DFT results

AgCuZnSiTe₄ (I-4) was studied in PET-MAD-S 1.6 (machine-learned potential), where its energy of formation equals -0.22 eV per atom. Within N12, Cd₂HfTiO₆ (R3) ([0001] axis strained uniaxially by -3%) is found to have an energy relative to the unstrained cell of 5.666 meV/atom and a uniaxial stress, positive in tension of -4.524 GPa. Within PBEsol, LiTiRhPb (F-43m) is found to have an energy of formation of -0.43 eV per atom. TaW₅Ti (Fmm2) was studied in MACE-MPA-0 (machine-learned potential), where its lowest optical phonon at the zone centre (negative if imaginary) equals 47.41 cm⁻¹. Within PBEsol, RbBe₄P₃ (R-3m) is found to have a mean electron mass of 0.34 electron masses. Co₄Ag₃ (R-3m) was studied in r2SCAN, where its density of states within about 0.2 eV of the Fermi level equals 0.600 states/eV per atom, its spin polarisation near the Fermi level equals -58.48 % and its largest spin moment on one atom equals 2.020 μB. Within r2SCAN, Ru₄NiCu₃Al₈ (Amm2) (-0.5% (010) biaxial strain) is found to have a longest distance from Ru to its first shell of neighbours of 3.043 Å and a strain normal to the (010) plane of 0.434 %. TiZrCN (R3m) ([1-100] axis strained uniaxially by -0.8%) was studied in r2SCAN, where its lattice constant a equals 3.152 Å, its lattice constant c equals 15.53 Å, its density equals 6.128 g/cm³, its mean distance to the nearest neighbour equals 2.203 Å, its shortest distance from C to its first shell of neighbours equals 2.169 Å and its longest distance from C to its first shell of neighbours equals 2.285 Å. Within PET-OMat-S (machine-learned potential), magnesium gallium selenide (P-42m) is found to have an elastic constant C44 of 22.52 GPa, a Poisson's ratio (Hill average) of 0.272, a longitudinal speed of sound in a polycrystal of 3.866 km/s, a transverse speed of sound in a polycrystal of 2.163 km/s and an elastic Debye temperature of 241.4 K. Within r2SCAN, ScLaSe₃ (P2₁/m) is found to have a bulk modulus of 49 GPa. wurtzite AlAs (P63mc) was studied in PBEsol, where its lattice constant a equals 4.008 Å, its lattice constant c equals 6.588 Å, its density equals 3.692 g/cm³, its mean distance to the nearest neighbour equals 2.457 Å, its shortest distance from Al to its first shell of neighbours equals 2.457 Å and its longest distance from Al to its first shell of neighbours equals 2.467 Å. Measurements on AlAs (zincblende, F-43m) find a density of 3.7 g/cm³ (298 K). face-centered cubic argon (at a pressure of 2 GPa) was studied in TASK, where its hole mass (harmonic mean over directions) equals 2.387 m_e. Within PBEsol, Eu2ZnH6 (P-3m1) is found to have a transverse speed of sound in a polycrystal of 2.643 km/s and an elastic Debye temperature of 401.5 K. Within HSE06, Sr₄CaTe₅ (R-3m) is found to have a calculated band gap of 2.43 eV. Co4Ni4N (I4/mmm) (+3.6% uniaxial strain along [001], other dimensions held) was studied in rev-vdW-DF2, where its net moment equals 0.83 μB per atom. Within PBEsol, SiAl₂C (R-3m) is found to have a lowest optical phonon at the zone centre (negative if imaginary) of -51.48 cm⁻¹. Within WC, Sr6Pt2Au (P-31m) (remark: doubtful: the k-mesh, or the interpolation on it, may be too coarse) is found to have a density of states within about 0.2 eV of the Fermi level of 0.525 states/eV per atom. Fe₂Pt₃Pd₇ (C2/m) (strained +3.6% in shear between [010] and [100]) was studied in mTASK, where its net moment equals 0.84 μB per atom. Within r2SCAN+rVV10, Au₅Pd (P4/mmm) is found to have a density of states within about 0.2 eV of the Fermi level of 0.307 states/eV per atom. Within HSE12, Mn₂CoGe (P4/mmm) (-3% (001) biaxial strain) (remark: doubtful: it relaxed to a cell whose proportions differ from the given one's by over 8%) is found to have a density of states within about 0.2 eV of the Fermi level of 0.210 states/eV per atom, a spin polarisation near the Fermi level of 8.83 %, a largest spin moment on one atom of 4.300 μB, an energy relative to the unstrained cell of 14.19 meV/atom and a mean in-plane stress, positive in tension of -4.618 GPa. Within WC, AlB2-type molybdenum diboride (-1.5% (11-20) biaxial strain) is found to have a density of states within about 0.2 eV of the Fermi level of 0.476 states/eV per atom, a mean Fermi velocity of 6.607 10⁵ m/s, an energy relative to the unstrained cell of 8.140 meV/atom and a mean in-plane stress, positive in tension of -10.04 GPa. Hg₃BeS₄ (R3m) was studied in r2SCAN, where its mean electron mass equals 0.07 electron masses. urea (CH₄N₂O) was studied in LDA, where its mean electron mass equals 0.79 electron masses. Within r2SCAN, Ba2ZnAg3Sn4 (P-4m2) is found to have a volume of 26.6 Å³ per atom.